Simulation summary

At the a fit to the RPA's screening (on r2SCAN's bands) level, palmierite-type Ba₃Nb₂O₈ (space group R3̄m) shows a range-separation parameter of 1.36 Å⁻¹.